[r2SCAN+rVV10] tetragonal (P42/nmc) phase of HfO2 doped with Ba on 3.12% of cation sites, with 1.56% of the O sites vacant for charge compensation, coherent with the (111) plane of the polar phase at 0% biaxial strain, in its own most stable orientation, one SQS supercell (Hf31BaO63) (remark: the tetragonal cell is distorted, and is tetragonal only on average): effective coordination number of barium = 8.5, mean bond length at Ba sites = 2.628 Å, effective coordination number of hafnium = 6.8, mean bond length at Hf sites = 2.139 Å, effective coordination number of oxygen = 3.4, mean bond length at O sites = 2.143 Å